First-principles data

| formula | symmetry | system | functional | remark | result |
|---|---|---|---|---|---|
| monoclinic HfO₂ | - | silver at the hafnium position, spin state with total moment 1 μB for defect charge -2 and 0 μB for defect charge -3 | DFT-HSE06 | such barriers missed their lab check, and real ones can be far lower | classical e⁻ capture barrier (CCD curve crossing, q_initial = -2) 0.54 eV; Marcus barrier for electron capture in charge state -2 0.50 eV |
| GaN | - | antimony at the nitrogen position, spin state with total moment 1 μB for defect charge +3 and 2 μB for defect charge +2 | DFT-HSE06 | the spin is unsure; a lower electronic state was found; one vibration describes it poorly; from an extrapolated curve; such barriers missed their lab check, and real ones can be far lower | classical e⁻ capture barrier (CCD curve crossing, q_initial = +3) 0.46 eV |
| Si | - | substitutional zinc dopant complexed with a substitutional carbon dopant, spin state with total moment 2 μB for defect charge 0 and 1 μB for defect charge -1 | DD-r²SCAN | the spin is unsure; from an extrapolated curve; such barriers missed their lab check, and real ones can be far lower | classical e⁻ capture barrier (CCD curve crossing, q_initial = 0) 0.61 eV; classical barrier for hole capture at charge state -1 (configuration-coordinate diagram) 0.13 eV |
| beta-Si₃N₄ | - | interstitial silver, spin state with total moment 1 μB for defect charge -2 and 0 μB for defect charge -3 | HISS | one charge is never the lowest (negative U); such barriers missed their lab check, and real ones can be far lower | classical e⁻ capture barrier (CCD curve crossing, q_initial = -2) 0.00 eV; Marcus barrier for electron capture in charge state -2 0.00 eV |
| 4H-SiC | - | interstitial silver, M_tot = 1 μ_B at q = 0, M_tot = 0 μ_B at q = -1, metastable state at q = 0 | DFT-HSE06 | one charge is never the lowest (negative U); from an extrapolated curve; such barriers missed their lab check, and real ones can be far lower | classical barrier for hole capture at charge state -1 (configuration-coordinate diagram) 1.82 eV |
| beta-Ga₂O₃ | - | interstitial nitrogen, spin state with total moment 1 μB for defect charge +4 and 0 μB for defect charge +3 | DFT-r2SCAN | the same atoms are lower as another defect; one charge would lose its carrier to a band; from an extrapolated curve; such barriers missed their lab check, and real ones can be far lower | classical e⁻ capture barrier (CCD curve crossing, q_initial = +4) 0.44 eV; Marcus barrier for electron capture in charge state +4 0.49 eV |
| α-Al₂O₃ | No. 167 | bromine at the oxygen position, spin state with total moment 2 μB for defect charge +3 and 1 μB for defect charge +2 | DFT-HSE06 | one charge is never the lowest (negative U); the spin is unsure; such barriers missed their lab check, and real ones can be far lower | classical barrier for hole capture at charge state +2 (configuration-coordinate diagram) 0.09 eV; hole capture barrier from Marcus theory (initial charge state +2) 0.08 eV |
| ZnGaInO₄ | No. 10 | zinc-on-gallium antisite defect, ordered cations, spin moment of 1 μB in the 0 charge state and 0 μB in the -1 charge state | DD-r²SCAN | the carrier changes its orbital on the way; such barriers missed their lab check, and real ones can be far lower | classical e⁻ capture barrier (CCD curve crossing, q_initial = 0) 0.48 eV; Marcus barrier for electron capture in charge state 0 0.72 eV; hole capture barrier from Marcus theory (initial charge state -1) 0.01 eV |
| bixbyite In₂O₃ | No. 206 | phosphorus at the oxygen position, spin state with total moment 1 μB for defect charge +2 and 0 μB for defect charge +1 | DFT-HSE06 | it has rearranged away from the named sites; one charge is never the lowest (negative U); such barriers missed their lab check, and real ones can be far lower | classical e⁻ capture barrier (CCD curve crossing, q_initial = +2) 0.01 eV; Marcus barrier for electron capture in charge state +2 0.02 eV |
| alpha-quartz SiO2 | P3221 | P on O's site, net spin 1 μB at charge +4 and 0 μB at charge +3, in a metastable form at charge +3 | HISS | it has rearranged away from the named sites; one charge is never the lowest (negative U); a lower electronic state was found; an unsure charge correction; such barriers missed their lab check, and real ones can be far lower | classical barrier for hole capture at charge state +3 (configuration-coordinate diagram) 1.74 eV; hole capture barrier from Marcus theory (initial charge state +3) 1.62 eV |